Calculated properties

| compound | theory | remark | result |
|---|---|---|---|
| Sb2S3 (100) [Pnma] deposited on Si3N4 (10-10) [P63/m] | r²SCAN+rVV10 | - | work of separation 0.869 J/m²; shortest distance across 2.05 Å; interface dipole -1.78 eV |
| V3B4 (001) [Immm] deposited on ZnSnAs2 (100) [I-42d] | r²SCAN+rVV10 | this method failed a lab check: work of separation | work of separation 2.88 J/m² |
| PrB6 (111) [Pm-3m] deposited on Ba3P2O8 (0001) [R-3m] | r²SCAN+rVV10 | - | shortest distance across 2.64 Å; interface dipole 2.55 eV |
| MgBr2/GeSe bilayer | r²SCAN+rVV10 with HSE06 band edges | - | electron barrier from the lower sheet into the upper 0.994 eV |